DFT results

Task: estimate the hybrid DFT (HSE06) result for ordered Cd<sub>0.2</sub>Hg<sub>0.2</sub>Mg<sub>0.3</sub>Zn<sub>0.3</sub>Se in Pm, no. 6 (remark: doubtful: it includes the strain energy of another functional's geometry).
Answer: energy of mixing from CdHgZn3Se5 and CdHgMg3Se5 in the R3m structure 3.817 meV/atom

Q: What does vdW-DF3-opt2 give for Cd2Hg2MgZn5Se10 in Pm (remark: doubtful: it includes the strain energy of another functional's geometry)?
A: The energy of mixing from CdHgZn3Se5 and CdHgMg3Se5 in the R3m structure is 3.934 meV/atom.